[vdW-DF-cx] GaNiW4C2 (P-6m2, no. 187) (remark: doubtful: it includes the strain energy of another functional's geometry): ΔHf = 0.10 eV atom⁻¹
[BEEF-vdW] Lu4SnC2P (P-6m2): ΔHf = -0.71 eV atom⁻¹
[MS-B86bl] Ag2TiSe3 (Imm2): ΔHf = -0.47 eV atom⁻¹
[PBEsol] Ge6S2Se3Te (P2/m, no. 10): ΔHf = -0.22 eV atom⁻¹
[r2SCAN] Ba2LaSbO6 (Fm-3m): ΔHf = -2.85 eV atom⁻¹
[PET-OMAD-S (machine-learned potential)] Li6YLuBi4 (C2/m): ΔHf = -0.66 eV atom⁻¹
[r2SCAN] Ga2PdIrSr (I-4m2, no. 119): ΔHf = -0.70 eV atom⁻¹
[PBEsol] K2HgTe2 (I4/mmm): ΔHf = -0.67 eV atom⁻¹
[PET-OMat-S (machine-learned potential)] Cu3AgGe2Se2Te4 (P1): ΔHf = -0.12 eV atom⁻¹
[HSE06] Cu3Mo (P63/mmc, no. 194): ΔHf = 0.49 eV atom⁻¹
[HSE06] Ni2VSi2 (I4/mmm, no. 139): ΔHf = -0.49 eV atom⁻¹
[LDA] B7P2As3Sb2 (R3m, no. 160) (remark: doubtful: it includes the strain energy of another functional's geometry): ΔHf = 0.07 eV atom⁻¹
[PBEsol] LaNaSeS (C2/m, no. 12): ΔHf = -1.79 eV atom⁻¹
[r2SCAN+SOC] PdAgSrSi2 (I-4m2, no. 119): ΔHf = -0.51 eV atom⁻¹
[PET-OMat-S (machine-learned potential)] Rh2Ta (P63/mmc, no. 194): ΔHf = -0.53 eV atom⁻¹
[MS1] HfScN (P-6m2, no. 187): ΔHf = -1.23 eV atom⁻¹
[SevenNet-l3i5 (machine-learned potential)] GaCo6Mo (P4/mmm, no. 123): ΔHf = -0.08 eV atom⁻¹
[MS2] IrLiTe2 (P-3m1, no. 164): ΔHf = -0.55 eV atom⁻¹
[PET-OMat-S (machine-learned potential)] Ga4Sb3P (P-43m, no. 215): ΔHf = -0.17 eV atom⁻¹
[MACE-MPA-0 (machine-learned potential)] Ge3N2O3 (Cmcm, no. 63): ΔHf = -0.93 eV atom⁻¹
[PET-OMat-S (machine-learned potential)] Au2Sr2GeSi (P4mm, no. 99): ΔHf = -0.49 eV atom⁻¹
[TPSS] Sc2SiS (R-3m, no. 166) (remark: doubtful: it includes the strain energy of another functional's geometry): ΔHf = -1.34 eV atom⁻¹
[PBEsol] Sn2SiC3 (Imm2, no. 44): ΔHf = 0.46 eV atom⁻¹
[r2SCAN] Ca3BAsO3 (P63/mmc, no. 194): ΔHf = -2.65 eV atom⁻¹